Calculated properties

[LAK] RuTiP (P-62m) (remark: not checked against measurements; the lattice has imaginary phonons at 295 K in one or more functionals): ρλ along the a axis at constant λ = 26.9 ×10⁻¹⁶ Ω m², (ρ₀λ)_c, constant mean free path = 8.26 ×10⁻¹⁶ Ω m², direction-averaged ρ₀λ product (constant mean free path approximation) = 15.4 ×10⁻¹⁶ Ω m²
[r2SCAN] amorphous GaZnO_x (Ga/Zn = 5/1), O atom (bonded to 3 Ga; 3.11 Å from the defect) at interstitial H (charge +1; as a hydroxyl; nearest metals Ga at 2.4 Å, Ga at 2.5 Å, Ga at 2.9 Å, Ga at 3.0 Å and Ga at 3.0 Å) (remark: such values missed their lab check; a learned potential made the glass): ¹⁷O quadrupolar coupling constant C_Q = 4.76 MHz, asymmetry parameter η of the electric field gradient tensor = 0.80
[r²SCAN+rVV10] otherwise clean GaN(10-10), reaction H2(g) + C2H5* → H* + C2H6(g) (exchange with a surface group; the molecule's H atom bonds to the surface group's C atom, and the rest of the molecule stays on the surface) at a surface Ga atom, a neighbouring N bears H, 1.32 nm² cell: q_Bader of the reacting Ga atom at the TS = 1.63 e, q_Bader of the reacting C atom at the TS = -0.39 e
[r2SCAN] 3C-SiC (F-43m) with Be on 6.25% of the Si sites (3.0×10²¹ cm⁻³), periodic array of neutral dopants, at the undoped r2SCAN lattice, site symmetry -43m (remark: the same calculation in HSE06 missed its lab check; another form is close in energy, and other methods may prefer it): SOC-induced change in optical effective mass (undoped host, rigid bands, same hole concentration) = 1 %
[HSE06] interstitial H near the interface of Al2O3 on cation-terminated In0.5Ga0.5As(001), 0.1 Å into the amorphous Al2O3 from interface 1, the upper cation-terminated (001) face of In0.5Ga0.5As against Al2O3, bonded to 1 O at charge +1, bonded to 1 O at charge -1, Fermi level at the VBM of In0.5Ga0.5As, against H2 molecules (remark: one site in one model; not checked against measurements): ΔEf, charge state +1 = -0.67 eV
[r²SCAN+rVV10] monolayer-H-terminated 4H-SiC(000-1), one H per surface C atom, after adsorbing 2.0 HF per nm², in-plane supercell area: 0.98 nm2 (remark: a rebuilt layer, which a real surface needn't reach; on the hexagonally stacked one of this polytype's two terraces; this method missed its lab check on level shifts): modification-induced vacuum level shift, measured against the potential deep inside the slab = 1.02 eV
[rev-vdW-DF2] elementary step SiH4* → SiH3* + H* on the Si termination of Mo3Si(110) at 7.4 nm⁻² Br precoverage, periodic surface cell of 1.35 square nanometres (remark: this method missed its lab check on clean surfaces' barriers; it binds differently on the clean surface): coverage-induced shift of the transition-state energy from its clean-surface value, both relative to the gas phase = 1.69 eV
[BEEF-vdW on rev-vdW-DF2 geometries] β-Si3N4(0001) terminated with 6.0 OH nm⁻² and 6.0 NH nm⁻², ordered monolayer of the silanetriol C11H27NO3Si (O-H* + R-Si(OH)3 → O-Si(OH)2R* + H2O, R = 11-aminoundecyl), coverage 2 molecules nm⁻², 1 per surface cell (remark: this kind of calculation missed its lab check; such changes were mostly too negative; the silanes aren't cross-linked): ΔΦ (vacuum level shift, no band bending) = -1.33 eV